Computed values

We ran r²SCAN on RbAgO2 [Cmcm, orthorhombic] and found that its atomic volume is 21 Å³ per atom. When Ge_Ga in CrPt9Ga2 [P4/mmm, tetragonal] (1 in 8) is calculated with r2SCAN+rVV10, the DOS within ~0.4 eV of EF is 0.739 states/eV per atom, the DOS spin polarization near EF is 27.90 %, the total magnetic moment per cell is 11.71 Bohr magnetons and the largest single-site spin moment (m_max) is 3.208 Bohr magnetons. We ran r2SCAN+D3(BJ) on neutral H_i in AsOF [P2_1, monoclinic] (36-atom cell) and found that its total magnetic moment per cell is 1 Bohr magnetons and its largest single-site spin moment (m_max) is 0.421 Bohr magnetons. When the (110) surface of TiNi4 [I4/m] (15.9 Å film) is calculated with r²SCAN, the DOS within ~0.2 eV of EF is 1.142 states/eV per atom. When neutral Vac_Sc (site 2 of 3) in Sc6InAlN8 [P-42m, tetragonal] (32-atom cell) is calculated with r²SCAN (remark: doubtful: the cell, or its vacuum, may be too small for this result), the mean radial shift ⟨Δr⟩ of the defect's first neighbours (negative if inward) is 0.402 Å and the largest atomic shift in the host crystal is 0.412 Å. When Cu_Fe in Na6FeS4 [P6_3mc, hexagonal] (1 in 4) is calculated with PBEsol+DMFT, the largest long-lived d-shell local moment in the paramagnetic state is 3.364 Bohr magnetons and the largest instantaneous d-shell magnetic moment is 3.433 Bohr magnetons. We ran PBEsol on neutral Vac_Si (next to 2 Hf, 6 Ni and 1 Ti) in Hf2TiNi4Si4 [Immm, orthorhombic] (33-atom cell, from the pure elements) and found that its E_form is 3.8 eV. When Pd substituting for Pt in Hf2V3Pt [R-3m] (1 in 4) is calculated with optB88-vdW (remark: doubtful: it includes the strain energy of another functional's geometry), the energy of substitution is 1.3 eV. When Mn_Ni in LaNi2Al5 [Immm, orthorhombic] (1 in 8) is calculated with HSE06, the DOS within ~0.4 eV of EF is 0.285 states/eV per atom, the DOS spin polarization near EF is -4.81 %, the total magnetic moment per cell is 3.248 Bohr magnetons and the largest single-site spin moment (m_max) is 3.709 Bohr magnetons. When F_O (site 3 of 12) in Sr3LaTa2Fe2O12 [P1, triclinic] (8.33% F) is calculated with r²SCAN, the a-axis lattice constant is 5.752 Å, the b-axis length is 5.719 Å, the cell length c is 7.896 Å, the average of the 2 shortest interatomic distances from the doping site is 2.223 Å and the relative change in mean atomic volume is 2.476 %. We ran PBEsol on the (101) face of Nb5Mo4 [I4/mmm, tetragonal] (12.1 Å film) and found that its E_vac − EF is 3.9 eV. We ran SevenNet-0 (machine-learned potential) on the (0001) surface of Pd3NiSb8 [R-3] (11.1 Å film) and found that its surface formation energy is 0.4 J m-2. When the (11-20) face of platinum monoboride [P-3m1, trigonal] (4.6 Å film) is calculated with r2SCAN+SOC, the E_vac − EF is 5.2 eV. When neutral Vac_Zn in Nb3Zn [Pm-3n, cubic] (32-atom cell, Nb-rich) is calculated with r²SCAN, the E_form is 3.1 eV. When an atomically thin sheet of HfSnPtSe6 [Cm, monoclinic] (1 layer) is calculated with rVV10, the cleavage energy is 0.4 J m-2. When Zr_Cu in Cu3Au-type PtCu3 (1 in 24) is calculated with r²SCAN, the energy of substitution is -1.6 eV.